## bare Mo(110), ordered monolayer of the phosphonic acid C4H11O3P (R-PO(OH)2 → RPO3* + H2, R = butyl)
rev-vdW-DF2 results
remark: not checked against measurements; a small difference, which magnifies errors
reaction energy ΔEr per molecule inserted into the monolayer (from 3.58 to 4.09 molecules/nm², negative if downhill): -2.8 eV
reaction energy ΔEr per molecule inserted into the monolayer (from 4.09 to 4.77 molecules/nm², negative if downhill): -2.9 eV

## H-terminated Si(111) (one H per surface Si atom), ordered monolayer of the alkyne C20H38 (Si-H* + R-C≡CH → Si-CH=CHR*, R = octadecyl)
r2SCAN+rVV10 on rev-vdW-DF2 geometries results
remark: not checked against measurements; a small difference, which magnifies errors
reaction energy ΔEr per molecule inserted into the monolayer (from 3.13 to 3.91 molecules/nm², negative if downhill): -4.0 eV
reaction energy ΔEr per molecule inserted into the monolayer (from 3.91 to 5.21 molecules/nm², negative if downhill): -1.0 eV

## α-cristobalite SiO2(101) surface with 4.9 single silanol groups per nm², ordered monolayer of the silanetriol C4H12O3Si (O-H* + R-Si(OH)3 → O-Si(OH)2R* + H2O, R = butyl)
r2SCAN+rVV10 on rev-vdW-DF2 geometries results
remark: not checked against measurements; the silanes aren't cross-linked; a small difference, which magnifies errors
reaction energy ΔEr per molecule inserted into the monolayer (from 2.45 to 4.90 molecules/nm², negative if downhill): -0.9 eV

## bare W(110), ordered monolayer of the amine C12H27N (R-NH2 → RNH2*, R = dodecyl)
BEEF-vdW on rev-vdW-DF2 geometries results
remark: not checked against measurements; a small difference, which magnifies errors
reaction energy ΔEr per molecule inserted into the monolayer (from 3.54 to 4.04 molecules/nm², negative if downhill): -0.6 eV
reaction energy ΔEr per molecule inserted into the monolayer (from 4.04 to 4.72 molecules/nm², negative if downhill): -2.6 eV

## bare monoclinic HfO2(-111) substrate, ordered monolayer of the thiol C18H38S (R-SH → RS* + H*, R = octadecyl, H* on a surface anion)
r2SCAN+rVV10 on rev-vdW-DF2 geometries results
remark: not checked against measurements; a small difference, which magnifies errors; at one density or more, protons moved, so the layer isn't quite the equation's product
reaction energy ΔEr per molecule inserted into the monolayer (from 2.29 to 4.58 molecules/nm², negative if downhill): -2.3 eV

## bare anatase TiO2(101) slab, ordered monolayer of the carboxylic acid C5H10O2 (R-COOH → RCOO* + H*, R = butyl, H* on a surface anion)
rev-vdW-DF2 results
remark: not checked against measurements; a small difference, which magnifies errors; at one density or more, protons moved, so the layer isn't quite the equation's product
reaction energy ΔEr per molecule inserted into the monolayer (from 3.45 to 5.17 molecules/nm², negative if downhill): -1.4 eV

## bare α-Al2O3(0001), ordered monolayer of the phosphonic acid C10H6F17O3P (R-PO(OH)2 → RPO3H* + H*, R = 1H,1H,2H,2H-perfluorodecyl, H* on a surface anion)
rev-vdW-DF2 results
remark: not checked against measurements; a small difference, which magnifies errors; at one density or more, protons moved, so the layer isn't quite the equation's product; at one density or more, includes a rearrangement of the surface
reaction energy ΔEr per molecule inserted into the monolayer (from 2.04 to 2.56 molecules/nm², negative if downhill): -5.3 eV
reaction energy ΔEr per molecule inserted into the monolayer (from 2.56 to 3.41 molecules/nm², negative if downhill): -1.9 eV

## native oxide of Co metal (wurtzite CoO(0001) model, 5.7 bridging OH groups per nm²), inhibitor layer of acetylacetone (enol) (bound by Hacac + OH* → C5H7O2* + H2O), 1.40 nm² cell
rev-vdW-DF2//r2SCAN+rVV10 results
remark: r2SCAN+rVV10 missed its lab check on layers' densities and losses; this method nearly closes the oxide's gap
ΔE_rxn per added molecule, 0 → 0.7 nm⁻²: -0.65 eV
ΔE_rxn per added molecule, 0.7 → 1.4 nm⁻²: -0.62 eV
ΔE_rxn per added molecule, 1.4 → 2.1 nm⁻²: -0.72 eV
ΔE_rxn per added molecule, 2.1 → 2.8 nm⁻²: -0.36 eV
ΔE_rxn per added molecule, 2.8 → 3.6 nm⁻²: 0.42 eV

## pristine TiN(100), inhibitor layer of hexanethiol (bound by HexSH → C6H13S* + ½ H2), 1.78 nm² cell
RPBE//r2SCAN+rVV10 results
remark: r2SCAN+rVV10 missed its lab check on layers' densities and losses
ΔE_rxn per added molecule, 3.9 → 4.5 nm⁻²: 0.60 eV
ΔE_rxn per added molecule, 4.5 → 5 nm⁻²: 0.06 eV
ΔE_rxn per added molecule, 5 → 5.6 nm⁻²: 1.52 eV

## Au(111) (clean surface), ordered monolayer of the thiol C18H38S (R-SH → RS* + ½ H2, R = octadecyl)
BEEF-vdW on rev-vdW-DF2 geometries results
remark: not checked against measurements; without the metal adatoms that real thiolates bind; without the herringbone reconstruction; a small difference, which magnifies errors
reaction energy ΔEr per molecule inserted into the monolayer (from 3.92 to 4.58 molecules/nm², negative if downhill): -2.1 eV
reaction energy ΔEr per molecule inserted into the monolayer (from 4.58 to 5.49 molecules/nm², negative if downhill): 0.5 eV

## bare Pnma-NiSi(010) (b < a, c), inhibitor layer of butanethiol (bound by BuSH → C4H9S* + H*), 1.13 nm² cell
optB88-vdW//r2SCAN+rVV10 results
remark: r2SCAN+rVV10 missed its lab check on layers' densities and losses; the slab has a lower form
ΔE_rxn per added molecule, 0 → 0.9 nm⁻²: -2.40 eV
ΔE_rxn per added molecule, 0.9 → 1.8 nm⁻²: -2.07 eV
ΔE_rxn per added molecule, 1.8 → 2.7 nm⁻²: -1.75 eV
ΔE_rxn per added molecule, 2.7 → 3.5 nm⁻²: -1.81 eV
ΔE_rxn per added molecule, 3.5 → 4.4 nm⁻²: -1.25 eV
ΔE_rxn per added molecule, 4.4 → 5.3 nm⁻²: -0.53 eV

## Pt(111) (clean surface), ordered monolayer of the thiol C6H6S (R-SH → RS* + ½ H2, R = phenyl)
optB88-vdW on rev-vdW-DF2 geometries results
remark: not checked against measurements; a small difference, which magnifies errors
reaction energy ΔEr per molecule inserted into the monolayer (from 3.75 to 4.28 molecules/nm², negative if downhill): -0.6 eV
reaction energy ΔEr per molecule inserted into the monolayer (from 4.28 to 5.00 molecules/nm², negative if downhill): -0.9 eV